DFT results

We ran B3LYP-D4/C-PCM on the intermediate in the aqueous cleavage of the Si-Si bond of SiH(SiH3)2-SiH3 (a cluster model of silicon) by F⁻ (3 further explicit waters, etchant at 1 mol/L, direct path with no adduct; at this point: with the bond broken and a new group on the center) and found that its Si-Si distance (bond to the leaving group) is 4.419 Å.
We ran B2GP-PLYP-D3(BJ)//ωB97X-D3(BJ) on the gas-phase dissociative electron attachment e⁻ + Zr(vinyl)4 → Zr(vinyl)3 + C2H3⁻ (remark: not checked against measurements) and found that its thermochemical threshold energy at 0 K is 2.73 eV.
When the reactant complex of the gas-phase reaction CH3C(O)OH + Si(O)(OSiH3)2 → Si(OH)(OSiH3)2(OC(O)(CH3)) (singlet; second reactant: a molecular model of a silanone, which is an Si=O; surface modeled: silica) is calculated with ωB97X-D3(BJ), the H-O distance (bond that the reaction breaks) is 1.04 Å, the H-O Mayer bond order (bond that the reaction breaks) is 0.82, the H-O distance (bond that the reaction forms) is 3.72 Å, the H-O Mayer bond order (bond that the reaction forms) is 0.00, the Si-O distance (bond that the reaction forms) is 1.80 Å and the Si-O Mayer bond order (bond that the reaction forms) is 0.72.
When an O atom (bonded to 1 In and 2 Zn; 3.24 Å from the defect) at an O vacancy holding one H (charge -1; as H on metal; the missing O was bonded to 1 In and 3 Zn; nearest metals Zn at 2.0 Å, Zn at 2.1 Å, Zn at 2.4 Å, In at 2.5 Å and Zn at 3.1 Å) in amorphous In-Zn-O with In:Zn = 1:3 is calculated with r2SCAN (remark: such values missed their lab check; a learned potential made the glass; it may ionize in a larger cell; metals trap two of the electrons, and in HSE06 such forms are almost never as stable as charge +1; includes a lasting rearrangement of the glass), the quadrupole coupling C_Q of ¹⁷O is 4.26 MHz and the field-gradient asymmetry η is 0.56.
When the gas-phase ion-pair formation e⁻ + Ni(EtCp)H → Ni(EtCp)⁺ + H⁻ + e⁻ is calculated with PBE0-D3(BJ)//ωB97X-D3(BJ) (remark: not checked against measurements; a ground state's spin is unsure), the thermochemical threshold energy at 0 K is 8.80 eV.
We ran HSE06 on r²SCAN geometries on an O atom (bonded to 3 Ga at 1.88 to 1.96 Å) in amorphous In-Ga-Zn oxide (In:Ga:Zn = 1:3:2) (defect-free, quenched sample 4) (remark: such values missed their lab check; a learned potential made the glass) and found that its quadrupole coupling C_Q of ¹⁷O is 4.73 MHz.
We ran LAK + Boltzmann transport with a constant mean free path on NaCu4S4 (space group P-3m1) (DFT-r2SCAN optimised crystal structure) (remark: the same calculation in r2SCAN missed its lab check; so anisotropic that a polycrystal's value can lie far from the mean; numerically unsure, as it hardly conducts in one direction) and found that its apparent carrier density from the size of the mean Hall coefficient at 295 K is 0.793 ×10²² cm⁻³.
When the reaction [C6H4N3]* + Ru(tmm)(CO)3 → [C6H4N3]Ru(tmm)(CO)2* + CO (Ru(tmm)(CO)3 = tricarbonyl(trimethylenemethane)ruthenium) at a full inhibitor layer of benzotriazole (bound by benzotriazole → C6H4N3* + ½ H2; 5.0 per nm²) on clean (100) surface of TiN (surface cell area 1.78 nm²) is calculated with rev-vdW-DF2//r²SCAN+rVV10 (remark: not checked against measurements; from a constrained structure, not a true saddle; other bonds change too), the transition-state energy (relative to the separated reactants) is 5.94 eV and the activation barrier (from the adsorbed state) is 6.25 eV.
When Rb3Au7 (space group Cmmm) (r2SCAN-relaxed structure, a < c < b) is calculated with LAK + Boltzmann transport with a constant mean free path (remark: the same calculation in r2SCAN missed its lab check; a component's sign depends on the scattering that is assumed; so anisotropic that a polycrystal's value can lie far from the mean), the ordinary weak-field Hall coefficient at 295 K (negative if electron-like) (field along a) is 3.73 ×10⁻¹⁰ m³/C, the ordinary weak-field Hall coefficient at 295 K (negative if electron-like) (field along b) is -2.80 ×10⁻¹⁰ m³/C, the ordinary weak-field Hall coefficient at 295 K (negative if electron-like) (field along c) is 2.36 ×10⁻¹⁰ m³/C and the ordinary weak-field Hall coefficient at 295 K (negative if electron-like) (averaged over directions) is 1.10 ×10⁻¹⁰ m³/C.
When clean, atomically flat fcc Rh(110) (slab supercell with a 123 Å² surface area per side) is calculated with LAK + Boltzmann transport (remark: the same calculation in r2SCAN missed its lab check), the diffuseness 1 - p of electron scattering (share of drift momentum lost, 0 if specular) is 0.523, the added resistivity times thickness per surface of a thick film (averaged over current directions) is 3.11 μΩ cm nm, the added resistivity times thickness per surface of a thick film (current along [1-10]) is 2.46 μΩ cm nm, the added resistivity times thickness per surface of a thick film (current along [001]) is 3.75 μΩ cm nm, the diffuseness 1 - p of electron scattering (share of drift momentum lost, 0 if specular) (before relaxation) is 0.623 and the added resistivity times thickness per surface of a thick film (if it were fully diffuse) is 5.95 μΩ cm nm.
We ran ωB97M-V/SMD//B3LYP-D4 on the aqueous cleavage of the Si-N bond of Si(NH2)2F-NHSiH3 (a cluster model of silicon nitride) by H2PO4⁻ (3 further explicit waters, etchant at 1 mol/L, associative path) (remark: this method missed its lab check) and found that its Gibbs energy of the reactant complex relative to the separated reactants (25 °C) is 15.6 kJ/mol, its Gibbs energy of the first transition state relative to the separated reactants (Si-O forms and H transfer, 25 °C) is 26.1 kJ/mol, its Gibbs energy of the first intermediate relative to the separated reactants (adduct, 25 °C) is -30.1 kJ/mol, its Gibbs energy of the second transition state relative to the separated reactants (H transfer, 25 °C) is 0.8 kJ/mol and its Gibbs energy of the second intermediate relative to the separated reactants (adduct, 25 °C) is -11.3 kJ/mol.
We ran transition-state theory on r²SCAN+rVV10 (no better than guessing on published processes) on the initial uptake of bis(tert-butylimido)bis(dimethylamido)molybdenum after the inhibitor butanal (100 Pa; a layer with a one-molecule gap in each cell wherever it stays) on bare Mo(110) versus amorphous SiO2 with 4.1 OH per nm² (precursor at 10 Pa) (remark: this method missed its lab check on sticking probabilities; first steps on ideal surfaces, not a film's selectivity; one patch of a glass that a learned potential made; the slab has a lower form; this approach missed its lab check on selectivity; uptake on Mo(110) may be too low; uptake on SiO2 may be too high) and found that its log10 of the uptake rate on Mo(110) over that on SiO2 (150 °C) is -65.5, its log10 of the uptake rate on Mo(110) over that on SiO2 (250 °C) is -55.1 and its log10 of the uptake rate on Mo(110) over that on SiO2 (350 °C) is -48.1.
When SiMe2(NMe2)2 adsorbed on bare Ir(111) (coverage 0.98 per nm², intact) is calculated with r²SCAN+rVV10, the net Bader charge on the adsorbate is 0.27 e and the work function change on adsorption is -2.30 eV.
When CH3N(C)CH2C(CH2)O* → CH3N(C)CH2C(CH)O* + H* on Ni(111) is calculated with r²SCAN+rVV10//rev-vdW-DF2 (remark: not checked against measurements), the reaction energy (each species adsorbed separately) is 0.13 eV.
We ran B2GP-PLYP-D3(BJ)//ωB97X-D3(BJ) on the gas-phase dissociative electron attachment e⁻ + CF3O → CF3⁻ + O (parent molecule: trifluoromethoxy radical) (remark: not checked against measurements) and found that its thermochemical threshold energy at 0 K is 2.40 eV.
When one Ag atom on free-standing monolayer 1H-WSe2 with one Se vacancy in the upper face (where it lands from below) is calculated with r²SCAN+rVV10, the Bader charge of Ag is 0.19 e, the Hirshfeld moment of Ag is 0.45 μB, the net spin moment is 1 μB and the shortest Ag-Se distance is 2.84 Å.
When aqueous-phase Si–O bond scission in the SiO2 model cluster Si(OSiH3)2(OH)-OSiH3 by H2O with the assistance of ethylenediamine (EDA) (3 additional explicit water molecules, 1 M etchant, associative mechanism) is calculated with ωB97M-V/SMD//B3LYP-D4 (remark: this method missed its lab check; the change with temperature is unreliable), the Gibbs energy barrier at 80 °C (largest rise from the reactants or any minimum reached first) is 60.4 kJ/mol and the log10 of the Eyring rate per bond in s⁻¹ (80 °C, 1 mol/L of etchant) is 3.9.
When a C atom (in C12H14Hf; bonded to 3 H and C; one of 2 alike) of the adsorbed product of the step O-Hf(MeCp)2(OMe)* + H → O-Hf(MeCp)2* + MeOH (earlier: Hf(MeCp)2Me(OMe) binds at O-H and loses Me as CH4) on α-cristobalite SiO2 (101) with silanol number α_OH = 4.9 nm⁻² (single silanols) (areal coverage of 0.61 per square nanometer) is calculated with HSE06 ΔSCF on r²SCAN+rVV10 geometries (remark: not checked against measurements; the product may have lower forms), the core-level C 1s binding-energy shift (relative to C bonded to 3 H and C in gaseous Hf(MeCp)2Me(OMe)) is -0.24 eV.
When an ordered monolayer of the phosphonic acid C18H39O3P (R-PO(OH)2 → RPO3H* + H*, R = octadecyl, H* on a surface anion) on bare rutile SnO2(110) (4.66 × 10¹⁴ molecules/cm², 2 per cell) is calculated with rev-vdW-DF2 (remark: sensitive to the slab's thickness; not every molecule is bonded to the surface; protons moved, so the layer isn't quite the equation's product), the number of gauche bonds in the tails is 0 per cell, the mean number of bonds to the surface is 1 per molecule and the mean bond length from the molecule's O to the surface's Sn is 2.12 Å.
When an O atom (bonded to 3 In at 2.11 to 2.17 Å) in amorphous In-Ga-Zn oxide (In:Ga:Zn = 3:1:1) (defect-free, quenched sample 1) is calculated with LAK on r²SCAN geometries (remark: such values missed their lab check; a learned potential made the glass), the quadrupole coupling C_Q of ¹⁷O is 3.67 MHz.
We ran r2SCAN on Si-doped monoclinic ZrO2 (P21/c) with 12.5% of the cations substituted and the dopants clustered on neighboring sites (Zr28Si4O64 supercell, zero stress) (remark: not checked against measurements; the monoclinic phase is strongly distorted) and found that its mean optical permittivity is 4.62.
When a nearest-neighbor N(i)–Si(Ga) pair in wurtzite GaN (charge 0, Cs symmetry, local vibrational mode: the 11th highest of 11, in a phonon gap) is calculated with r2SCAN (remark: its lab check passed, but had no case like this), the isotope shift of the harmonic wavenumber (¹⁵N in place of ¹⁴N at the defect's N) is -0.6 cm-1 and the isotope shift of the harmonic wavenumber (³⁰Si in place of ²⁸Si at the defect's Si) is -3.0 cm-1.
We ran ωB97M-V/SMD//B3LYP-D4 on transition state 2 for aqueous-phase rupture of the Sc–O bond by F⁻ in a Sc(OH)2(H2O)-OSc(OH)2(H2O) cluster representing Sc2O3 (3 further explicit waters, etchant at 1 mol/L, a path on which the metal first binds the new group; at this point: Sc-O breaks) and found that its Sc-O Wiberg bond order (bond to the leaving group) is 0.07, its intrinsic atomic orbital charge on the central Sc is 1.40 e and its intrinsic atomic orbital charge on the leaving O is -0.90 e.
We ran HSE06 on the Zn(Hf) defect in HfSiO4 (space group I4_1/amd) (minimum-energy configuration at every charge state) (remark: not checked against measurements) and found that its transition level above valence band (0/-2) is 1.21 eV, its pressure coefficient of the transition level's height above the valence band (0/-2) is -1 meV/GPa and its pressure coefficient of the transition level's depth below the conduction band (0/-2) is 26 meV/GPa.
When CH3* on Al/Sc-terminated Al3Sc(111) precovered with 13.8 Al*/nm² (supercell area of 1.16 nm²) is calculated with rev-vdW-DF2, the net Bader charge on the adsorbate is -0.71 e, the work function change on adsorption is 0.03 eV and the highest harmonic wavenumber of the adsorbate is 3002 cm-1.
We ran r2SCAN on an O atom (bonded to 2 In and 1 Ga; 2.70 Å from the defect) at an O vacancy (charge 0; the missing O was bonded to 2 In and 2 Ga; nearest metals Ga at 1.8 Å, In at 1.9 Å, Ga at 2.2 Å, In at 2.7 Å and Ga at 3.3 Å) in amorphous In-Ga-O with In:Ga = 3:1 (remark: such values missed their lab check; a learned potential made the glass; it may ionize in a larger cell) and found that its quadrupole coupling C_Q of ¹⁷O is 4.17 MHz and its field-gradient asymmetry η is 0.35.
When Sc-doped polar orthorhombic (Pca2_1) ZrO2 with Sc on 6.25% of cation sites, compensating vacancies on 1.56% and uncompensated vacancies on 1.56% of the O sites (zero pressure, single Zr30Sc2O62 SQS realization, lowest switching path found with all atoms free to move independently, 32 f.u.) is calculated with r²SCAN+rVV10 (remark: not checked against measurements; a path that begins at a vacancy wasn't tried), the switching barrier is 34.7 meV per formula unit.
We ran optB86b-vdW on a bilayer of H-WSTe (S-W-Te from the bottom) on MoSe2 sliding from AbA BcB to AbA CaC stacking (registry given bottom first, anions in caps, strained to a shared lattice constant a) (remark: not checked against measurements) and found that its lattice constant is 3.317 Å, its change in the electrostatic potential step (vacuum above minus below) is 139.7 mV and its switchable 2D polarization (half the magnitude of the change in the vertical dipole per area) is 0.618 pC/m.
When gaseous AlF3(thf)⁺ (doublet, in loosely held pieces, cation of: trifluoro(tetrahydrofuran)aluminium) is calculated with ωB97X-D3(BJ), the Hirshfeld charge on the Al atom is 0.88 e, the least positive Hirshfeld charge on one F atom is -0.28 e, the most positive Hirshfeld charge on one F atom is -0.26 e, the Hirshfeld spin population on the Al atom is 0.00 and the Hirshfeld spin population on each F atom is 0.00.
When gaseous SnH2(CO) (name: carbonyldihydridotin) is calculated with ωB97M-V without VV10//ωB97X-D3(BJ) (remark: not checked against measurements), the mean static electronic polarizability is 9.87 Å³.
We ran PBEsol on Ba2HfO4 in the Ruddlesden-Popper structure (pseudomorphic (001) layer, equibiaxial strain -2%, crystal symmetry I4/mmm) (remark: not checked against measurements) and found that its strain energy relative to the stress-free cell is 80.8 meV per formula unit and its mean in-plane stress (positive if tensile) is -5.9 GPa.
We ran r²SCAN+rVV10 on a surface O atom (bonded to 4 Mg, and to Si of the adsorbate; 0.5 Å above the adsorbate-free surface's top heavy atom) beside the adsorbed product of the step SiMe3(NMe2) → SiMe3* + NMe2* on bare MgO (100) substrate (areal coverage of 0.71 per square nanometer) (remark: the product may have lower forms) and found that its shortest bond length O-Mg is 2.19 Å, its longest bond length O-Mg is 2.37 Å and its bond length O-Si (to the adsorbate) is 1.70 Å.